Formula; Space group; System; Method; Remark; Lattice constant b [Å]
orthorhombic PNO2F6; Cmmm; at 0.5 GPa; HSE06+D3; doubtful: two programs disagree under rVV10; 6.984